Task: estimate the r²SCAN result for a Ga vacancy with added 3 H near the interface of Al2O3 on As-terminated In0.5Ga0.5As(001) (5.4 Å beneath the top (001) surface of In0.5Ga0.5As, As-terminated, in contact with Al2O3, interface 1) (remark: one site in one model; one charge is only metastable; the same calculation in HSE06 missed its lab check).
Answer: transition level above valence band of In0.5Ga0.5As (+2/+1) -0.23 eV, transition level above valence band of In0.5Ga0.5As (+2/0) -0.45 eV and transition level above valence band of In0.5Ga0.5As (+1/0) -0.68 eV

Task: estimate the HISS result for substitutional Ga on the As site near the interface of In0.5Ga0.5As grown pseudomorphically on InP(001) (9.6 Å into In0.5Ga0.5As from interface no. 2, site having 2 Ga and 2 In atoms as bonding partners) (remark: one site in one model; one charge is only metastable; the same calculation in HSE06 missed its lab check).
Answer: transition level above valence band of In0.5Ga0.5As (-1/-2) 0.93 eV